First-principles data

DFT-r2SCAN gives an O atom (bonded to 2 In, 1 Ga and 1 Zn; 3.15 Å from the defect) at an O vacancy holding two H (charge +2; as one H on metal and a hydroxyl; the missing O was bonded to 2 In and 1 Ga; nearest metals Ga at 1.8 Å, In at 2.4 Å, Zn at 2.9 Å, In at 3.0 Å and In at 3.7 Å) in a-InGaZnO4 (cooling rate 270 K/ps) (remark: such values missed their lab check; a learned potential made the glass; the sign means little, as η is near 1) a nuclear quadrupole coupling constant C_Q of ¹⁷O of -2.07 MHz and an EFG tensor asymmetry of 0.92.